Calculated properties

| crystal | case | theory | remark | φ (uncoated substrate) [eV] |
|---|---|---|---|---|
| clean iridium (111) surface | ordered monolayer of the phosphonic acid C7H9O3P (R-PO(OH)2 → RPO3H* + ½ H2, R = benzyl), 4.49 molecules per nm², 2 per cell | r²SCAN+rVV10 on rev-vdW-DF2 geometries | not checked against measurements | 5.64 |